## orthorhombic ordered In₀.₅Al₀.₅N in #33, In vacancy
r²SCAN with HSE06 band edges results
number of unpaired electrons per defect of charge +3: 0.00
number of unpaired electrons per defect of charge +1: 0.00
number of unpaired electrons per defect of charge 0: 3
number of unpaired electrons per defect of charge -1: 2
number of unpaired electrons per defect of charge -2: 1
number of unpaired electrons per defect of charge -3: 0.00

## tetragonal Ga₂TeS₂ in #109, S vacancy, growth conditions giving the lowest defect formation energy
r²SCAN+rVV10 with HSE06 band edges results
defect formation enthalpy with the Fermi energy at midgap: 1.63 eV

## ZnSnSb₁.₂₅As₀.₇₅ in #122, chemically disordered alloy
r²SCAN+rVV10 results
average Zn–Sb nearest-neighbor distance: 2.62 Å
average Zn–As nearest-neighbor distance: 2.48 Å
average Sn–Sb nearest-neighbor distance: 2.80 Å
average Sn–As nearest-neighbor distance: 2.65 Å

## monoclinic ZnTa₂(P₂O₇)₃ in #14, neutral Ta vacancy, Ta-rich limit
r2SCAN meta-GGA results
E_f: 17.76 eV